We ran PBEsol on Be$_{2}$CdMgSe$_{4}$ (space group I-4) and found that its lowest optical phonon at the zone centre (negative if imaginary) is 71.21 cm⁻¹, its mean electronic relative permittivity is 6.258, its long-wavelength refractive index (mean over directions) is 2.502 and its birefringence (extraordinary less ordinary index) is -0.069. We ran r2SCAN on F$_{4}$KLa (space group P4/mmm) and found that its volume is 17.1 Å³/atom. We ran GW (G₀W₀@r2SCAN) on Cd$_{2}$K$_{2}$OSe$_{2}$ (space group C2/m) and found that its calculated band gap is 2.61 eV. We ran revTPSS on CNb$_{2}$ (space group P-3m1) (remark: doubtful) and found that its mean Fermi velocity is 2.771 10⁵ m/s.